Calculated properties

## overlayer of Ti atoms on TiSi(210) (Si termination, b < c < a), supercell area of 0.97 nm²
r2SCAN+rVV10//rev-vdW-DF2 results
remark: not checked against measurements; may include the slab's own magnetism
ΔEf per adsorbate at 16.4 nm^-2 vs. Ti(s), mean: 0.27 eV